Calculated properties

[HSE06 (partly with r²SCAN force constants) + T-matrix and Boltzmann transport] 4H-SiC, manganese dopant on a carbon site, 4H, C k site, charge state +1, 2 unpaired electrons, off-site Mn (interstitial–vacancy-like), free-carrier scattering neglected, directionally averaged (remark: the same calculation in r2SCAN missed its lab check on dopants that give free carriers; the defect's scattering is probably a little low; leaves out scattering by the defect's spin or reorientation; from a small supercell, whose images affect the defect strongly): defect density required to reduce the lattice thermal conductivity by 10% at 300 K = 1.5e+18 cm^-3, defect density required to reduce the lattice thermal conductivity by 50% at 300 K = 3.3e+19 cm^-3
[r²SCAN + T-matrix and Boltzmann transport] hexagonal gallium(III) nitride, cobalt dopant on a gallium site (Co_Ga), direction-averaged, defect charge +2, carrier-phonon scattering not included (remark: this method missed its lab check on dopants that give free carriers; the defect's scattering is probably a little low; the change in the bonds probably reaches beyond the atoms calculated): defect density required to reduce the lattice thermal conductivity by 10% at 300 K = 1.4e+19 cm^-3, defect density required to reduce the lattice thermal conductivity by 50% at 300 K = 3.5e+20 cm^-3